SevenNet-l3i5 (machine-learned potential) predicts that TaTiS2Se2 [P3m1] (remark: doubtful: it includes the strain energy of another functional's geometry) has a formation energy from the elements of -0.99 eV/atom.
SCAN gives a sheet of carbon (in-plane uniaxial ε = +2.4%, ⊥ shortest lattice translation) an E(ε) − E(0) of 15.53 meV atom⁻¹ and a uniaxial stress (tension positive) of 8.215 N/m.
GGA-PBE gives ZnGeN2 [R-3m] a calculated band gap Eg of 0.68 eV. When ZnGeN2 (Pna21) is measured, the band gap is 3.2 eV.
PET-MAD-S 1.6 (machine-learned potential) predicts that Ag4PbP10 [R3m] has a bulk modulus K of 59 GPa.
rigid-ion Morse (force field) predicts that Mg3Zn5O8 [Pm] has an average volume per atom of 11.8 Å³/atom.
PET-OMAD-S+D3(BJ) (machine-learned potential) predicts that MgZnSnSe4 [Aem2] has a Hill shear modulus of 15.94 GPa, a VRH-averaged elastic modulus E of 41.34 GPa, a maximum phonon frequency at Γ (simulation cell) of 311.4 cm^-1, a total energy with respect to the I-4-ordered phase of -0.888 meV atom⁻¹, a Hill-averaged Poisson ratio of 0.297 and a longitudinal acoustic velocity (polycrystalline average) of 3.315 km s⁻¹.
AM05 predicts that Ag2AlInTe4 [I-4] has a me* of 0.08 m_e.
PBE+U predicts that MnZn2SiO5 [P4/nmm] has a maximum local spin moment of 4.600 μ_B.
GGA-PBEsol gives Sn3ZnO4 [Cmmm] a density of states N(E) averaged over approximately EF ± 0.2 eV of 0.259 states/eV per atom.
PET-OMat-S (machine-learned potential) gives a sheet of Bi2SeTe2 a minimum optical phonon frequency ω_min at the Γ point (imaginary modes negative) of 34.35 cm^-1.
r²SCAN+D3(BJ) predicts that InGaS2 [R3m] (remark: without LO-TO splitting) has a top zone-centre optical mode of 335 cm^-1.
rev-vdW-DF2 predicts that boron nitride [Fmm2] has a calculated band gap Eg of 3.35 eV. In experiments on BN (hexagonal, P63/mmc), the band gap is 6.0 eV.
PET-MAD-S 1.6+D3(BJ) (machine-learned potential) gives SrPbTi2O6 [I4mm] (+1.5% strain along the [100] axis, no transverse cell relaxation) an E(ε) − E(0) of 2.591 meV atom⁻¹ and a uniaxial normal stress (compression negative) of 4.473 GPa.
GGA-PBEsol gives BaSrO2 [P4/mmm] (remark: without LO-TO splitting) a top zone-centre optical mode of 290 cm^-1.
MACE-MPA-0 (machine-learned potential) gives LuVCd [Fmm2] (remark: doubtful: it relaxed to a cell whose proportions differ from the given one's by over 8%) an average volume per atom of 21.2 Å³/atom.
GGA-PBEsol predicts that SrHfNi2Sb2 [R3m] (+2% strain along the [1-100] axis, no transverse cell relaxation) has a density of states N(E) averaged over approximately EF ± 0.2 eV of 0.209 states/eV per atom, an E(ε) − E(0) of 3.982 meV atom⁻¹ and a uniaxial normal stress (compression negative) of 3.067 GPa.